V3OF5 in Pmn21; r2SCAN+U; density 4.09 g/cm³; energy above competing phases 8 meV/atom
MnNbBr6 in P312; r2SCAN+U+rVV10; density 4.47 g/cm³; energy above competing phases 38 meV/atom
Co6Pt in R-3; r2SCAN; density 11.27 g/cm³; energy above competing phases 55 meV/atom; cohesive energy 4.87 eV/atom; states at Fermi level 0.91 per eV per atom
Cd2Ru2O7 in Fd-3m; r2SCAN; density 6.88 g/cm³; energy above competing phases -99 meV/atom; cohesive energy 4.36 eV/atom
SrB6O4N4 in C2; r2SCAN; density 2.85 g/cm³; cohesive energy 6.71 eV/atom
Ta4W2C3N3 in R-3m; r2SCAN; density 15.15 g/cm³; energy above competing phases 170 meV/atom; cohesive energy 7.76 eV/atom; states at Fermi level 0.15 per eV per atom
LiMnSiO4 in Imma; r2SCAN; density 3.91 g/cm³; energy above competing phases 88 meV/atom; cohesive energy 5.46 eV/atom
Th2NiC3 in Immm; r2SCAN; density 10.14 g/cm³; cohesive energy 6.70 eV/atom; states at Fermi level 0.53 per eV per atom
PaMoBe4 in P-6m2; rev-vdW-DF2; density 8.03 g/cm³; energy above competing phases 307 meV/atom; states at Fermi level 0.68 per eV per atom
In2Se3 in P-3m1; r2SCAN+rVV10; density 5.99 g/cm³; energy above competing phases 20 meV/atom; cohesive energy 3.33 eV/atom [measured: In2Se3 (phase not stated): density 5.67 g/cm³ (300 K), cohesive energy 3.05 eV per atom (heats of formation)]
Mg3P2 in C2/m; r2SCAN; density 1.99 g/cm³; energy above competing phases 78 meV/atom; cohesive energy 3.13 eV/atom [measured: Mg3P2 (anti-Mn2O3 type, Ia-3): density 2.06 g/cm³ (298 K)]
Rb2FeO4 in P-3m1; r2SCAN+U; density 3.61 g/cm³; energy above competing phases 47 meV/atom
D019 VCo3 in P63/mmc; r2SCAN; density 8.66 g/cm³; energy above competing phases 38 meV/atom; cohesive energy 4.75 eV/atom; states at Fermi level 0.89 per eV per atom
LaOsGe in P4/nmm; r2SCAN; density 9.95 g/cm³; energy above competing phases 83 meV/atom; cohesive energy 5.86 eV/atom; states at Fermi level 0.80 per eV per atom
Zr6FeZn2 in P-62m; PBEsol; density 7.14 g/cm³; states at Fermi level 1.16 per eV per atom
ThIrBr in P4/nmm; r2SCAN+rVV10; density 11.19 g/cm³; energy above competing phases 113 meV/atom; cohesive energy 6.42 eV/atom; states at Fermi level 0.45 per eV per atom
TaNi2Si2 in I4/mmm; r2SCAN; density 9.31 g/cm³; energy above competing phases 103 meV/atom; cohesive energy 5.84 eV/atom; states at Fermi level 0.44 per eV per atom
Ba2EuNbO6 in Fm-3m; PBE; density 6.45 g/cm³; energy above competing phases 11 meV/atom; cohesive energy 6.03 eV/atom; states at Fermi level 0.79 per eV per atom [measured: density 6.75 g/cm³]
NaPtAs in P213; r2SCAN; density 7.25 g/cm³; cohesive energy 3.76 eV/atom; states at Fermi level 0.19 per eV per atom
Cs5Lu3Cr2S10 in C2/m; r2SCAN+rVV10; density 5.26 g/cm³; energy above competing phases 40 meV/atom; cohesive energy 4.52 eV/atom
NaGdF4 in P3; r2SCAN+rVV10; density 5.77 g/cm³; energy above competing phases -30 meV/atom; cohesive energy 5.50 eV/atom
alpha-CuInSe2; r2SCAN; density 5.69 g/cm³; energy above competing phases -36 meV/atom; cohesive energy 3.40 eV/atom [measured: density 5.77 g/cm³ (chalcopyrite), cohesive energy 3.239 eV per atom (mass spectrometry)]
CsK2As7 in Cc; r2SCAN; density 3.57 g/cm³; cohesive energy 2.72 eV/atom
IrSCl3 in C2; r2SCAN+rVV10; density 4.51 g/cm³; energy above competing phases 11 meV/atom; cohesive energy 3.55 eV/atom
YCuMn2O6 in Pmn21; r2SCAN; density 5.90 g/cm³; cohesive energy 5.35 eV/atom; states at Fermi level 0.21 per eV per atom
KCr5Te4Se4 in C2/m; r2SCAN; density 5.35 g/cm³; energy above competing phases 35 meV/atom; cohesive energy 3.40 eV/atom; states at Fermi level 0.21 per eV per atom
Na2MnSe4 in I-42d; r2SCAN; density 3.76 g/cm³; energy above competing phases 72 meV/atom; cohesive energy 3.01 eV/atom
CsTbS2 in C2/c; r2SCAN; density 4.06 g/cm³
Li3NdSb2 in P-3m1; r2SCAN; density 5.05 g/cm³; energy above competing phases -21 meV/atom; states at Fermi level 0.01 per eV per atom
P4ON6 in C2; r2SCAN+rVV10; density 2.74 g/cm³; cohesive energy 4.84 eV/atom
Ti5ReSi4 in P4/m; r2SCAN; density 6.10 g/cm³; cohesive energy 5.75 eV/atom; states at Fermi level 0.395 per eV per atom
VSb in Pnma; PBEsol; density 7.88 g/cm³; states at Fermi level 0.67 per eV per atom